[r2SCAN meta-GGA] InP (F-43m), in tension along [111], other stresses relaxed: length of the most stretched In–P bond at 12.5% tensile strain = 2.794 Å, length of the most stretched In–P bond at 15% tensile strain = 2.878 Å, length of the most stretched In–P bond at 16.4% tensile strain = 2.935 Å, length of the most stretched In–P bond at 17.5% tensile strain = 2.980 Å, length of the most stretched In–P bond at 18.8% tensile strain = 3.044 Å, length of the most stretched In–P bond at 20% tensile strain = 3.109 Å